Relaxed structures from a DFT study of interstitial O near the interface of SiO2 on 4H-SiC(11-20)

They can include metastable forms and reference structures, such as a clean host or a free molecule. Learned potentials proposed many of the starting structures, and made any amorphous part.

A periodic cell (C80H4O58Si106, charge -2), relaxed in r2SCAN:
248
Lattice="10.6618 0 0 0 10.0772 0 0.455 0.5969 26.1351" pbc="T T T"
C 8.101 2.127 0.54
Si 2.81 0.178 0.613
C 2.836 2.1 0.584
C 6.421 9.532 0.621
Si 8.117 0.235 0.723
Si 1.029 2.651 0.739
Si 4.576 5.218 0.716
C 4.553 7.103 0.653
C 10.056 7.245 0.735
Si 6.344 7.64 0.658
Si 6.336 2.743 0.772
C 0.936 4.55 0.767
C 6.337 4.616 0.811
Si 9.924 5.376 0.761
C 1.091 9.535 0.757
Si 1.182 7.69 0.87
Si 9.027 2.745 2.124
Si 0.129 0.19 2.216
Si 5.453 0.165 2.158
Si 3.703 2.685 2.176
C 3.69 4.57 2.243
C 7.277 7.122 2.224
Si 3.723 7.729 2.234
Si 9.054 7.787 2.222
C 3.679 9.634 2.198
C 9.019 9.673 2.24
C 0.128 2.074 2.251
C 5.465 2.054 2.268
C 9.034 4.637 2.262
Si 1.915 5.18 2.272
Si 7.255 5.239 2.294
C 1.986 7.05 2.366
Si 2.807 0.179 3.742
C 2.8 2.072 3.74
C 8.141 2.1 3.723
C 6.363 9.627 3.729
Si 8.134 0.206 3.759
Si 1.018 2.692 3.781
Si 6.357 2.693 3.78
C 1.023 4.574 3.812
C 6.356 4.584 3.811
Si 4.583 5.211 3.775
Si 9.916 5.224 3.795
C 4.617 7.112 3.771
C 9.922 7.126 3.783
Si 1.043 7.731 3.813
Si 6.386 7.742 3.758
C 1.033 9.622 3.763
Si 0.141 0.175 5.304
Si 5.472 0.174 5.282
C 0.136 2.067 5.322
C 5.47 2.067 5.318
Si 3.691 2.69 5.287
Si 9.023 2.701 5.287
C 3.695 4.581 5.317
C 9.027 4.588 5.329
Si 1.92 5.21 5.33
Si 7.25 5.215 5.329
C 1.929 7.107 5.346
C 7.26 7.112 5.311
Si 3.708 7.731 5.302
Si 9.032 7.741 5.312
C 3.695 9.621 5.293
C 9.021 9.632 5.304
Si 2.807 0.17 6.836
Si 8.137 0.175 6.842
C 2.803 2.065 6.834
C 8.134 2.07 6.838
C 4.593 7.104 6.841
Si 6.368 7.73 6.842
C 6.359 9.619 6.833
Si 1.025 2.689 6.859
Si 6.356 2.689 6.854
C 1.031 4.578 6.869
C 6.362 4.579 6.865
Si 4.586 5.208 6.852
Si 9.918 5.213 6.858
C 9.922 7.109 6.854
Si 1.038 7.73 6.867
C 1.029 9.619 6.851
C 5.468 2.062 8.394
C 10.797 2.065 8.404
Si 3.689 2.684 8.376
Si 9.021 2.689 8.386
C 3.699 4.573 8.39
C 9.03 4.578 8.392
Si 1.923 5.205 8.405
Si 7.254 5.207 8.397
C 1.927 7.102 8.402
C 7.259 7.103 8.382
Si 3.704 7.723 8.378
Si 9.034 7.728 8.39
C 3.693 9.612 8.378
C 9.023 9.618 8.384
Si 5.47 10.244 8.379
Si 10.801 10.247 8.393
C 2.797 2.053 9.904
C 8.129 2.061 9.925
Si 6.352 2.682 9.941
C 1.039 4.572 9.944
C 6.369 4.571 9.934
Si 4.592 5.198 9.931
Si 9.925 5.204 9.927
C 4.599 7.093 9.902
C 9.931 7.1 9.924
Si 1.042 7.724 9.941
Si 6.375 7.722 9.92
C 1.022 9.616 9.935
C 6.355 9.612 9.919
Si 2.801 10.237 9.923
Si 8.133 10.242 9.925
Si 1.022 2.684 9.954
Si 3.677 2.671 11.442
C 7.288 7.095 11.446
Si 3.713 7.702 11.439
C 5.455 2.056 11.481
C 10.784 2.071 11.511
Si 9.013 2.682 11.468
C 3.706 4.553 11.463
C 9.044 4.571 11.457
Si 1.939 5.2 11.487
Si 7.265 5.198 11.471
C 1.936 7.095 11.469
Si 9.059 7.726 11.47
C 3.687 9.594 11.46
C 9.015 9.613 11.46
Si 5.453 10.241 11.464
Si 10.792 10.248 11.485
C 2.746 2.022 12.915
C 4.654 7.023 12.904
C 8.096 2.035 12.994
Si 6.341 2.675 13.045
C 6.388 4.558 13.017
Si 4.604 5.143 13.021
Si 9.96 5.22 12.982
C 9.96 7.103 13.011
Si 1.083 7.729 13.037
Si 6.391 7.722 12.968
C 1.006 9.606 13.016
C 6.316 9.614 12.99
Si 2.772 10.22 13.003
Si 8.094 10.215 13.001
Si 1.03 2.713 13.07
C 1.091 4.61 13.053
Si 3.584 2.581 14.446
Si 8.988 2.717 14.448
Si 3.857 7.665 14.409
C 9.046 4.596 14.479
Si 7.29 5.279 14.51
C 7.265 7.141 14.51
Si 9.022 7.684 14.546
C 3.722 9.506 14.49
C 8.999 9.542 14.48
Si 10.716 10.193 14.535
C 5.37 2.017 14.562
C 10.733 2.017 14.587
C 3.738 4.475 14.592
Si 2.011 5.308 14.62
C 2.08 7.189 14.555
Si 5.454 10.2 14.589
H 8.507 9.916 15.387
H 2.879 2.052 15.627
O 4.76 7.237 15.724
O 0.963 5.03 15.826
O 6.206 9.438 15.831
O 3.079 9.457 15.819
O 5.476 2.654 15.874
O 6.441 4.963 15.857
Si 10.022 5.293 15.931
O 9.71 6.904 15.857
O 0.585 9.431 15.872
O 8.461 2.316 15.957
O 0.345 2.42 15.986
Si 4.987 4.248 16.044
Si 6.288 7.788 16.002
Si 1.812 8.372 16.037
Si 9.69 2.777 16.954
O 9.595 4.399 17.216
O 4.309 4.556 17.418
O 6.925 7.43 17.434
O 1.719 7.572 17.413
O 9.709 2.019 18.328
Si 6.963 8.113 18.939
Si 1.569 7.89 19.031
O 5.589 8.935 18.999
O 8.292 9.053 18.985
Si 4.553 4.737 19.06
O 10.913 8.852 19.105
O 6.137 4.292 19.268
O 2.859 8.781 19.335
O 3.804 3.389 19.622
O 4.211 6.153 19.565
O 4.19 0.785 19.764
Si 9.326 2.129 19.907
Si 4.28 9.247 19.892
Si 9.601 9.24 19.942
O 1.35 6.636 19.977
O 7.784 2.494 20.089
O 7.141 7.144 20.2
O 1.762 1.976 20.287
Si 3.383 2.043 20.344
O 9.646 0.68 20.479
Si 6.86 3.721 20.573
O 10.195 3.233 20.672
Si 1.021 3.044 21.271
O 1.791 4.434 21.341
O 7.686 4.892 21.31
O 9.532 8.419 21.309
O 4.499 8.691 21.395
Si 1.472 6.058 21.546
Si 7.094 6.357 21.613
O 5.877 3.196 21.732
O 3.65 1.965 21.956
O 5.582 6.366 22.194
O 2.889 6.667 22.168
Si 4.303 7.364 22.315
O 10.9 6.289 22.444
Si 5.031 2.255 22.696
O 0.96 2.341 22.764
O 8.017 6.974 22.803
Si 8.994 8.258 22.8
O 5.87 0.918 23.014
O 7.985 9.519 23.177
Si 7.182 0.617 23.904
O 4.434 7.94 23.875
O 8.059 1.996 23.951
O 10.126 8.342 23.964
O 4.667 2.974 24.102
Si 0.851 3.17 24.127
O 10.018 3.775 24.097
O 2.25 4.013 24.335
O 7.568 4.542 24.456
Si 8.625 3.285 24.734
Si 3.662 3.694 25.106
Si 3.974 8.368 25.328
Si 10.309 9.009 25.386
O 6.474 10.468 25.395
Si 7.766 5.807 25.476
O 7.452 7.433 25.481
O 0.99 9.968 25.532
O 3.875 10.01 25.486
O 0.78 2.471 25.615
O 4.298 5.132 25.555
O 9.175 10.151 25.559
O 9.367 5.673 25.683
O 2.492 7.76 25.707
H 6.021 2.87 25.764
H 1.911 5.543 26.026

A periodic cell (C80H4O58Si106, charge -2), relaxed in r2SCAN:
248
Lattice="10.6618 0 0 0 10.0772 0 0.455 0.5969 26.1351" pbc="T T T"
C 8.115 2.112 0.538
Si 2.817 0.165 0.609
C 2.839 2.078 0.577
C 4.555 7.073 0.642
C 6.443 9.515 0.641
Si 8.139 0.212 0.723
Si 1.034 2.637 0.733
Si 4.58 5.177 0.691
C 10.066 7.226 0.747
Si 6.347 7.623 0.657
Si 6.343 2.723 0.753
C 0.942 4.537 0.781
C 6.347 4.597 0.816
Si 9.933 5.36 0.782
C 1.099 9.517 0.756
Si 1.187 7.675 0.884
Si 9.033 2.729 2.128
Si 0.14 0.179 2.216
Si 5.462 0.151 2.16
Si 3.704 2.668 2.164
C 3.693 4.553 2.23
C 7.281 7.107 2.223
Si 3.73 7.713 2.231
Si 9.059 7.774 2.227
C 3.687 9.617 2.195
C 9.033 9.66 2.243
C 5.471 2.041 2.254
C 0.134 2.062 2.252
C 9.038 4.621 2.271
Si 1.921 5.165 2.277
Si 7.26 5.223 2.298
C 1.994 7.036 2.374
Si 2.814 0.169 3.739
C 2.805 2.062 3.736
C 8.144 2.091 3.725
C 6.368 9.618 3.731
Si 8.139 0.198 3.758
Si 1.022 2.682 3.78
Si 6.36 2.684 3.773
C 1.027 4.565 3.817
C 6.358 4.574 3.811
Si 4.586 5.2 3.767
Si 9.92 5.215 3.801
C 4.621 7.101 3.77
C 9.925 7.117 3.787
Si 1.047 7.723 3.817
Si 6.39 7.733 3.758
C 1.04 9.613 3.764
Si 0.144 0.172 5.303
Si 5.474 0.169 5.282
C 0.137 2.063 5.322
C 5.472 2.063 5.314
Si 3.692 2.686 5.284
Si 9.024 2.696 5.288
C 3.697 4.577 5.313
C 9.027 4.584 5.332
Si 1.922 5.206 5.332
Si 7.25 5.21 5.33
C 1.931 7.103 5.349
C 7.262 7.108 5.312
Si 3.71 7.727 5.301
Si 9.033 7.737 5.314
C 3.698 9.616 5.292
C 9.023 9.628 5.305
Si 2.807 0.171 6.833
Si 8.136 0.177 6.841
C 2.803 2.067 6.832
C 8.134 2.071 6.839
C 4.592 7.105 6.842
Si 6.367 7.731 6.842
C 1.028 9.62 6.85
C 6.359 9.62 6.834
Si 1.024 2.69 6.858
Si 6.355 2.69 6.852
C 1.031 4.579 6.871
C 6.361 4.58 6.866
Si 4.585 5.209 6.85
Si 9.917 5.214 6.861
C 9.922 7.111 6.857
Si 1.037 7.731 6.868
C 5.465 2.069 8.394
C 10.794 2.071 8.404
Si 3.686 2.69 8.375
Si 9.018 2.695 8.387
C 3.696 4.58 8.39
C 9.027 4.584 8.395
Si 1.92 5.212 8.405
Si 7.251 5.213 8.398
C 1.925 7.108 8.402
C 7.256 7.109 8.383
Si 3.702 7.729 8.377
Si 9.031 7.735 8.391
C 3.691 9.618 8.377
C 9.02 9.624 8.383
Si 5.467 10.25 8.379
Si 10.798 10.254 8.39
C 2.792 2.065 9.905
C 8.124 2.072 9.927
Si 6.348 2.693 9.942
C 1.033 4.584 9.945
C 6.364 4.583 9.937
Si 4.587 5.209 9.932
Si 9.92 5.215 9.93
C 4.594 7.104 9.903
C 9.925 7.111 9.926
Si 1.036 7.736 9.937
Si 6.37 7.734 9.921
C 1.017 9.628 9.931
C 6.349 9.624 9.92
Si 2.796 10.248 9.92
Si 8.127 10.254 9.923
Si 1.017 2.696 9.953
Si 3.671 2.688 11.443
C 7.28 7.112 11.449
Si 3.706 7.719 11.437
C 5.448 2.074 11.484
C 10.776 2.088 11.511
Si 9.005 2.699 11.473
C 3.699 4.57 11.465
C 9.036 4.587 11.46
Si 1.931 5.217 11.487
Si 7.258 5.215 11.474
C 1.93 7.112 11.465
Si 9.052 7.742 11.47
C 3.68 9.611 11.457
C 9.008 9.63 11.458
Si 5.445 10.258 11.463
Si 10.784 10.265 11.478
C 2.738 2.046 12.919
C 4.646 7.044 12.905
C 8.088 2.058 13.003
C 6.379 4.58 13.022
Si 4.596 5.165 13.023
Si 9.949 5.239 12.985
C 9.951 7.123 13.01
Si 6.382 7.746 12.971
Si 1.072 7.752 13.026
C 0.997 9.629 13.007
C 6.304 9.638 12.992
Si 2.763 10.243 12.996
Si 8.082 10.237 12.998
Si 1.02 2.735 13.07
Si 6.333 2.698 13.05
C 1.081 4.632 13.053
Si 3.847 7.691 14.408
Si 3.569 2.607 14.456
Si 8.977 2.742 14.464
C 9.033 4.621 14.485
Si 7.282 5.307 14.514
C 2.069 7.218 14.54
C 7.254 7.168 14.516
Si 9.014 7.708 14.546
C 3.714 9.532 14.483
C 8.986 9.566 14.472
Si 10.695 10.232 14.514
C 5.357 2.049 14.572
C 10.722 2.05 14.587
C 3.726 4.506 14.599
Si 1.996 5.337 14.616
Si 5.443 10.23 14.593
H 8.5 9.946 15.379
H 2.865 2.081 15.638
O 4.748 7.268 15.728
O 0.955 5.06 15.826
O 3.059 9.486 15.805
O 6.195 9.469 15.835
O 5.463 2.694 15.883
O 6.43 5 15.863
Si 10.012 5.314 15.939
O 9.696 6.926 15.857
O 0.563 9.485 15.852
O 8.464 2.336 15.975
O 0.343 2.441 15.986
Si 4.976 4.287 16.045
Si 6.277 7.822 16.008
Si 1.777 8.419 15.994
Si 9.699 2.786 16.984
O 9.594 4.417 17.221
O 4.334 4.65 17.438
O 1.601 7.624 17.357
O 6.891 7.476 17.453
O 9.727 2.039 18.359
O 8.582 8.816 18.941
Si 4.342 4.266 19.042
Si 1.697 7.924 18.971
Si 7.104 8.145 18.954
O 3.959 2.735 19.147
O 3.289 8.127 19.123
O 5.825 9.11 19.134
O 0.568 9.072 19.256
O 5.889 4.45 19.516
O 3.612 0.448 19.556
O 3.364 5.331 19.73
Si 4.331 9.16 19.822
O 1.285 6.716 19.928
Si 9.33 2.161 19.954
O 7.766 2.614 19.985
Si 9.788 9.252 19.972
O 1.535 1.802 20.228
O 7.148 7.102 20.18
Si 3.186 1.87 20.373
O 9.424 0.645 20.472
Si 6.774 3.693 20.645
O 10.211 3.142 20.806
Si 2.224 5.712 20.846
Si 1.2 3.078 21.298
O 2.901 3.304 21.319
O 4.566 8.609 21.339
O 7.642 4.84 21.384
O 9.757 8.407 21.358
O 1.101 4.779 21.506
Si 7.139 6.341 21.608
O 5.802 3.06 21.747
O 3.876 1.2 21.787
O 2.999 6.566 22.022
O 5.643 6.373 22.222
Si 4.361 7.363 22.325
Si 4.939 2.016 22.618
O 8.129 6.989 22.728
O 0.999 2.309 22.811
Si 9.036 8.324 22.785
O 5.967 0.855 23.071
O 8.076 9.552 23.187
Si 7.263 0.639 23.945
O 4.372 7.91 23.871
O 8.155 1.999 23.965
O 4.478 2.779 24
O 10.171 8.241 23.967
Si 0.87 3.158 24.127
O 10.062 3.844 24.118
O 2.222 4.066 24.391
O 7.595 4.546 24.455
Si 8.677 3.306 24.736
Si 3.655 3.633 25.057
Si 3.967 8.351 25.34
Si 10.328 8.964 25.387
O 6.524 10.478 25.421
O 4.367 5.048 25.512
Si 7.77 5.796 25.493
O 7.446 7.419 25.467
O 0.994 9.941 25.53
O 3.892 9.987 25.491
O 0.77 2.456 25.623
O 9.178 10.095 25.558
H 6.024 2.875 25.729
O 9.372 5.685 25.7
O 2.487 7.738 25.715
H 1.919 5.524 26.039

A periodic cell (C80H4O58Si106, charge -2), relaxed in r2SCAN:
248
Lattice="10.6618 0 0 0 10.0772 0 0.455 0.5969 26.1351" pbc="T T T"
C 8.107 2.117 0.534
Si 2.809 0.17 0.602
C 2.838 2.088 0.576
C 6.425 9.525 0.623
Si 8.124 0.22 0.714
Si 1.03 2.646 0.728
Si 4.58 5.196 0.709
C 4.549 7.086 0.652
C 10.057 7.233 0.748
Si 6.339 7.632 0.656
Si 6.338 2.732 0.758
C 0.936 4.546 0.78
C 6.343 4.605 0.817
Si 9.925 5.366 0.778
C 1.089 9.525 0.751
Si 1.179 7.683 0.884
Si 9.027 2.736 2.124
Si 0.131 0.186 2.212
Si 5.452 0.16 2.155
C 0.129 2.068 2.246
Si 3.7 2.676 2.167
C 3.688 4.562 2.237
C 7.274 7.116 2.222
Si 3.723 7.722 2.235
Si 9.051 7.782 2.227
C 3.678 9.627 2.192
C 9.02 9.667 2.236
C 5.466 2.048 2.258
C 9.033 4.628 2.269
Si 1.915 5.174 2.277
Si 7.255 5.232 2.298
C 1.987 7.045 2.374
Si 2.806 0.176 3.737
C 2.799 2.069 3.736
C 8.139 2.097 3.722
C 6.361 9.625 3.727
Si 8.132 0.204 3.755
Si 1.016 2.688 3.777
Si 6.355 2.69 3.774
C 1.022 4.571 3.815
C 6.354 4.581 3.812
Si 4.581 5.207 3.772
Si 9.915 5.221 3.799
C 4.615 7.108 3.772
C 9.919 7.123 3.786
Si 1.04 7.729 3.817
Si 6.384 7.74 3.758
C 1.032 9.62 3.762
Si 0.138 0.177 5.302
Si 5.469 0.175 5.28
C 0.133 2.068 5.32
C 5.468 2.068 5.315
Si 3.688 2.691 5.284
Si 9.02 2.701 5.287
C 3.692 4.582 5.315
C 9.023 4.589 5.331
Si 1.917 5.211 5.332
Si 7.246 5.216 5.33
C 1.926 7.108 5.348
C 7.257 7.113 5.311
Si 3.704 7.732 5.301
Si 9.028 7.742 5.313
C 3.692 9.621 5.29
C 9.018 9.633 5.302
Si 2.803 0.175 6.833
Si 8.132 0.18 6.84
C 2.8 2.07 6.832
C 8.13 2.075 6.838
C 4.588 7.108 6.841
Si 6.364 7.735 6.842
C 1.024 9.624 6.849
C 6.355 9.624 6.833
Si 1.021 2.693 6.857
Si 6.352 2.694 6.852
C 1.027 4.582 6.87
C 6.357 4.584 6.866
Si 4.582 5.213 6.851
Si 9.914 5.217 6.859
C 9.918 7.114 6.855
Si 1.033 7.735 6.867
C 5.463 2.071 8.394
C 10.792 2.073 8.404
Si 3.684 2.692 8.376
Si 9.016 2.697 8.386
C 3.694 4.581 8.39
C 9.025 4.586 8.393
Si 1.918 5.213 8.404
Si 7.249 5.215 8.397
C 1.922 7.11 8.399
C 7.253 7.111 8.383
Si 3.699 7.731 8.376
Si 9.028 7.737 8.39
C 3.687 9.62 8.376
C 9.017 9.626 8.383
Si 5.465 10.252 8.378
Si 10.795 10.256 8.391
C 2.791 2.065 9.905
C 8.123 2.072 9.926
Si 6.346 2.694 9.943
C 1.032 4.583 9.943
C 6.363 4.583 9.935
Si 4.586 5.21 9.931
Si 9.919 5.215 9.928
C 4.593 7.104 9.9
C 9.924 7.111 9.924
Si 1.035 7.736 9.936
Si 6.369 7.734 9.921
C 1.015 9.628 9.932
C 6.348 9.624 9.92
Si 2.794 10.249 9.921
Si 8.126 10.254 9.924
Si 1.016 2.696 9.954
Si 3.67 2.687 11.444
C 7.28 7.112 11.449
Si 3.706 7.718 11.435
C 5.448 2.073 11.484
C 10.776 2.086 11.513
Si 9.005 2.698 11.472
C 3.699 4.569 11.463
C 9.037 4.586 11.458
Si 1.932 5.215 11.484
Si 7.259 5.214 11.471
C 1.929 7.11 11.461
Si 9.052 7.741 11.469
C 3.679 9.61 11.457
C 9.007 9.629 11.459
Si 5.445 10.258 11.464
Si 10.784 10.264 11.482
C 2.739 2.043 12.919
C 4.65 7.042 12.9
C 8.089 2.054 13.001
C 1.083 4.627 13.049
C 6.382 4.578 13.018
Si 4.599 5.164 13.019
Si 9.953 5.236 12.982
C 9.951 7.12 13.009
Si 1.073 7.748 13.023
Si 6.384 7.744 12.972
C 0.998 9.625 13.011
C 6.305 9.636 12.993
Si 2.763 10.24 12.998
Si 8.085 10.234 13.001
Si 1.021 2.73 13.075
Si 6.334 2.696 13.05
Si 3.848 7.686 14.401
Si 3.571 2.605 14.455
Si 8.979 2.736 14.46
C 9.039 4.615 14.48
Si 7.29 5.305 14.506
C 2.072 7.209 14.527
C 7.255 7.167 14.52
Si 9.016 7.703 14.548
C 3.714 9.527 14.484
C 8.989 9.561 14.477
Si 10.702 10.218 14.528
C 5.358 2.046 14.573
C 10.724 2.038 14.597
C 3.729 4.503 14.595
Si 1.999 5.332 14.611
Si 5.442 10.227 14.594
H 8.499 9.94 15.383
H 2.863 2.08 15.635
O 4.747 7.26 15.721
O 0.956 5.043 15.817
O 3.058 9.473 15.806
O 6.192 9.466 15.838
O 5.457 2.693 15.886
O 6.446 4.989 15.853
Si 10.015 5.305 15.937
O 9.697 6.916 15.858
O 0.566 9.454 15.864
O 8.452 2.334 15.967
O 0.332 2.427 16
Si 4.987 4.292 16.035
Si 6.271 7.819 16.015
Si 1.788 8.389 15.999
Si 9.68 2.78 16.984
O 9.592 4.409 17.22
O 1.649 7.53 17.323
O 4.368 4.688 17.43
O 6.853 7.484 17.476
O 9.673 2.02 18.353
Si 4.529 4.334 19.032
Si 1.757 7.673 18.965
Si 7.074 8.131 18.986
O 8.554 8.802 18.969
O 3.275 8.181 19.107
O 3.996 2.83 19.168
O 5.805 9.102 19.208
O 6.134 4.287 19.326
O 0.568 8.75 19.317
O 3.659 0.508 19.679
O 1.533 6.324 19.766
O 3.821 5.46 19.896
Si 4.298 9.16 19.876
Si 9.347 2.055 19.963
Si 9.81 9.116 19.983
O 7.768 2.395 20.135
O 1.554 1.97 20.238
O 7.137 7.071 20.196
Si 3.184 1.978 20.323
O 9.639 0.558 20.442
Si 6.861 3.633 20.616
O 10.128 3.136 20.795
Si 2.403 5.395 20.93
O 2.774 3.7 21.169
Si 1.064 3.215 21.312
O 7.687 4.813 21.351
O 9.688 8.323 21.385
O 4.469 8.59 21.394
O 0.94 4.869 21.636
Si 7.138 6.297 21.619
O 5.781 3.161 21.708
O 3.727 1.553 21.848
O 3.003 6.437 22.104
O 5.647 6.342 22.231
Si 4.333 7.291 22.345
Si 4.96 2.138 22.632
O 1.038 2.362 22.783
O 8.093 6.941 22.779
Si 8.982 8.287 22.816
O 5.926 0.903 23.016
O 8.011 9.531 23.175
Si 7.212 0.64 23.918
O 4.381 7.876 23.888
O 8.117 1.994 23.955
O 4.551 2.879 24.029
O 10.131 8.245 23.979
Si 0.873 3.196 24.11
O 10.04 3.825 24.104
O 2.235 4.085 24.387
O 7.581 4.54 24.459
Si 8.659 3.295 24.732
Si 3.658 3.672 25.079
Si 3.96 8.344 25.34
Si 10.312 8.973 25.391
O 6.491 10.475 25.398
O 4.351 5.088 25.534
Si 7.764 5.799 25.487
O 7.441 7.424 25.471
O 0.98 9.949 25.527
O 3.878 9.985 25.484
O 0.778 2.478 25.603
O 9.166 10.106 25.55
H 6.018 2.877 25.741
O 9.367 5.686 25.693
O 2.476 7.741 25.718
H 1.912 5.538 26.04

A periodic cell (C80H4O58Si106, charge -2), relaxed in r2SCAN:
248
Lattice="10.6618 0 0 0 10.0772 0 0.455 0.5969 26.1351" pbc="T T T"
C 8.104 2.115 0.519
Si 2.808 0.166 0.618
C 2.829 2.086 0.564
C 6.421 9.522 0.632
Si 8.121 0.213 0.719
Si 1.02 2.636 0.715
Si 4.579 5.189 0.725
C 4.56 7.077 0.707
C 10.055 7.228 0.736
Si 6.345 7.625 0.671
Si 6.33 2.727 0.754
C 0.932 4.538 0.773
C 6.343 4.598 0.816
Si 9.922 5.359 0.778
C 1.089 9.52 0.755
Si 1.179 7.676 0.891
Si 9.02 2.731 2.124
Si 0.126 0.177 2.217
Si 5.448 0.151 2.166
C 5.459 2.04 2.245
C 0.121 2.06 2.228
Si 3.691 2.669 2.17
C 3.682 4.552 2.239
C 7.275 7.109 2.227
Si 9.05 7.774 2.231
C 3.673 9.621 2.2
C 9.017 9.66 2.233
C 9.028 4.623 2.263
Si 1.908 5.164 2.284
Si 7.251 5.225 2.305
Si 3.719 7.715 2.269
C 1.981 7.036 2.378
Si 2.797 0.17 3.747
C 2.788 2.061 3.729
C 8.13 2.089 3.71
C 6.354 9.616 3.727
Si 8.125 0.196 3.758
Si 1.007 2.681 3.775
Si 6.346 2.683 3.773
C 1.013 4.562 3.814
C 6.345 4.573 3.809
Si 4.572 5.199 3.783
Si 9.907 5.213 3.802
C 4.609 7.1 3.789
C 9.913 7.115 3.782
Si 1.032 7.721 3.827
Si 6.378 7.732 3.769
C 1.024 9.612 3.76
Si 0.127 0.168 5.306
Si 5.458 0.166 5.285
C 0.121 2.059 5.31
C 5.456 2.059 5.303
Si 3.676 2.682 5.286
Si 9.009 2.693 5.285
C 3.68 4.572 5.316
C 9.013 4.58 5.323
Si 1.905 5.201 5.342
Si 7.235 5.206 5.336
C 7.248 7.103 5.311
Si 3.694 7.723 5.318
Si 9.019 7.733 5.317
C 3.682 9.613 5.29
C 9.008 9.624 5.296
C 1.916 7.098 5.351
Si 2.79 0.166 6.836
Si 8.12 0.171 6.839
C 2.785 2.061 6.823
C 8.116 2.065 6.824
Si 6.338 2.685 6.85
C 4.576 7.098 6.847
Si 6.352 7.725 6.849
C 1.012 9.615 6.846
C 6.343 9.613 6.826
Si 1.006 2.685 6.858
C 1.013 4.574 6.872
C 6.343 4.574 6.862
Si 4.568 5.203 6.86
Si 9.899 5.207 6.862
C 9.905 7.104 6.85
Si 1.02 7.725 6.877
C 5.445 2.06 8.379
C 10.775 2.064 8.394
Si 3.667 2.683 8.375
Si 8.999 2.689 8.382
C 3.676 4.571 8.39
C 9.008 4.576 8.382
Si 1.9 5.204 8.421
Si 7.232 5.203 8.404
C 1.907 7.101 8.406
C 7.238 7.099 8.381
Si 3.683 7.721 8.386
Si 9.014 7.725 8.392
C 3.673 9.61 8.369
C 9.003 9.615 8.372
Si 5.45 10.242 8.376
Si 10.779 10.247 8.393
C 2.769 2.055 9.893
C 8.104 2.061 9.907
Si 6.328 2.684 9.932
C 6.341 4.572 9.934
Si 4.563 5.198 9.942
Si 9.894 5.202 9.933
C 4.574 7.093 9.905
C 9.908 7.099 9.914
Si 1.015 7.725 9.95
Si 6.353 7.719 9.926
C 1 9.618 9.928
C 6.334 9.61 9.906
Si 2.776 10.24 9.915
Si 8.112 10.243 9.918
Si 0.994 2.689 9.955
C 1.01 4.576 9.956
Si 3.646 2.681 11.434
C 9.021 4.578 11.444
C 7.262 7.094 11.445
Si 3.682 7.708 11.442
C 3.662 9.599 11.44
C 8.997 9.61 11.439
Si 5.429 10.245 11.448
C 5.42 2.06 11.456
C 10.755 2.081 11.501
Si 8.981 2.696 11.461
C 3.66 4.561 11.465
Si 1.893 5.209 11.523
Si 7.24 5.193 11.489
C 1.907 7.104 11.48
Si 9.038 7.721 11.466
Si 10.766 10.257 11.482
C 2.709 2.038 12.902
C 4.622 7.03 12.906
C 8.055 2.022 12.96
Si 6.314 2.689 13.013
C 6.324 4.568 13.022
Si 4.559 5.15 13.023
C 9.931 7.104 12.994
Si 1.044 7.742 13.049
Si 6.366 7.721 12.969
C 0.98 9.62 13.011
C 6.299 9.612 12.962
Si 2.744 10.237 12.974
Si 8.073 10.22 12.976
Si 0.989 2.735 13.072
C 1.049 4.632 13.111
Si 9.891 5.209 13.053
Si 3.545 2.596 14.43
Si 8.934 2.77 14.408
C 8.935 4.57 14.419
Si 3.833 7.686 14.405
C 3.721 9.534 14.434
C 5.335 2.031 14.517
Si 7.288 5.273 14.528
C 7.234 7.155 14.517
Si 8.998 7.684 14.513
C 8.976 9.547 14.453
Si 5.444 10.223 14.539
Si 10.677 10.229 14.523
C 10.691 2.044 14.559
C 3.689 4.496 14.61
C 2.051 7.237 14.588
Si 1.944 5.343 14.703
H 8.474 9.926 15.351
H 2.863 2.068 15.625
O 4.729 7.296 15.745
O 5.513 2.677 15.814
O 9.712 6.986 15.806
O 6.18 9.489 15.807
O 3.09 9.579 15.762
O 8.427 2.278 15.914
O 0.319 2.474 15.946
O 6.376 5.039 15.884
O 0.576 9.51 15.882
Si 4.974 4.242 15.993
O 1.029 5.14 16.033
Si 6.271 7.842 15.986
Si 1.846 8.509 16.024
Si 10.273 5.697 16.653
Si 9.64 2.82 16.874
O 9.47 4.394 17.197
O 4.292 4.384 17.429
O 6.881 7.58 17.469
O 1.946 7.869 17.491
O 10.5 6.447 18.066
O 9.682 2.066 18.28
Si 0.893 7.479 18.688
Si 4.521 3.961 18.971
Si 6.98 8.236 18.968
O 10.865 8.886 19.088
O 8.271 9.205 19.099
O 4.235 2.367 19.183
O 5.624 9.069 19.206
O 6.082 4.207 19.327
O 3.739 7.275 19.793
O 3.284 10.024 19.787
Si 9.411 2.219 19.866
O 3.588 4.838 19.888
O 1.403 6.745 20.001
Si 9.628 9.361 19.979
Si 4.272 8.744 20.062
Si 3.288 1.513 20.186
O 1.834 2.208 20.174
O 7.849 2.478 20.168
O 7.186 7.151 20.154
O 9.795 0.793 20.489
O 10.27 3.363 20.591
Si 6.889 3.678 20.618
Si 2.708 6.001 20.655
Si 1.119 3.272 21.189
O 7.746 4.879 21.257
O 1.73 4.717 21.379
O 9.633 8.527 21.36
Si 7.226 6.364 21.565
O 3.785 1.637 21.729
O 4.677 8.752 21.655
O 5.85 3.222 21.758
O 5.763 6.371 22.238
O 3.172 6.555 22.156
Si 4.512 7.372 22.484
Si 4.995 2.178 22.615
O 1.084 2.497 22.666
O 8.212 6.954 22.72
Si 8.993 8.358 22.811
O 5.913 0.935 23.028
O 7.955 9.526 23.21
Si 7.193 0.659 23.944
O 8.116 2.001 23.942
O 10.16 8.304 23.949
O 4.475 2.889 23.975
O 10.038 3.803 24.04
O 4.553 7.821 24.043
Si 0.885 3.215 24.082
O 2.228 4.113 24.37
O 7.591 4.547 24.443
Si 8.661 3.298 24.733
Si 3.645 3.684 25.084
Si 3.992 8.341 25.425
Si 10.316 8.982 25.394
O 6.48 10.503 25.416
O 4.355 5.088 25.534
Si 7.765 5.793 25.495
O 7.444 7.417 25.475
O 0.983 9.955 25.527
O 3.888 9.982 25.501
O 9.161 10.109 25.546
O 0.79 2.475 25.554
H 6.009 2.896 25.724
O 9.375 5.664 25.68
O 2.492 7.744 25.723
H 1.911 5.541 26.041
